Calculated properties

With vdW-DF, we obtain for the (101) surface of Zr4PdAg (space group P4/mmm) (12.6 Å film) a density of states within about 0.2 eV of the Fermi energy of 0.855 states/eV per atom.